Computed values

SiH₃ coadsorbed with acac on Ru(0001) (acac preadsorbed at 1.9 nm⁻²), 1.59 nm² cell, acac: acetylacetonate by optB88-vdW//rev-vdW-DF2 (remark: the same calculation in rev-vdW-DF2 missed its lab check on clean surfaces; a bond is so stretched that an adsorbate may be little more than its pieces; the clean surface's cell may differ in width) => change in E_ads with respect to the pristine surface (positive = less strongly bound) 0.20 eV
CH₃OH adsorbed on (110)-oriented Mo precovered with ethylbenzene at 1.7 × 10¹⁴ molecules/cm², 1.75 nm² cell, PhEt: ethylbenzene by optB88-vdW//rev-vdW-DF2 (remark: the same calculation in rev-vdW-DF2 missed its lab check on clean surfaces; the search may have missed a lower arrangement of the layer; the clean surface's cell may differ in width) => change in E_ads with respect to the pristine surface (positive = less strongly bound) 0.20 eV
RhCp(CO)2 adsorbed on Rh(111) precovered with 5.1 H per nm², 1.57 nm² cell by rev-vdW-DF2 (remark: this method missed its lab check on clean surfaces; it may split as it lands) => change in E_ads with respect to the pristine surface (positive = less strongly bound) 0.05 eV